Computed values

## ordered Si₀.₅Ge₀.₅O₂ [No. 82]
HSE06+BSE results
lowest direct exciton binding energy: 1.476 eV
RI at 589 nm (incl. excitons): 1.644

## SiH₃F [No. 14]
HSE06+BSE results
lowest direct exciton binding energy: 2.470 eV
lowest dipole-allowed exciton energy: 5.282 eV
RI at 589 nm (incl. excitons): 1.596